{"formula": "layered antiperovskite Li7O2Br3", "sg": "I4/mmm", "case": "at 300 K", "xc": "r2SCAN", "median free path (heat carriers) [nm]": 8.4, "median speed (heat carriers) [km/s]": 2.7, "median lifetime (heat carriers) [ps]": 3.3}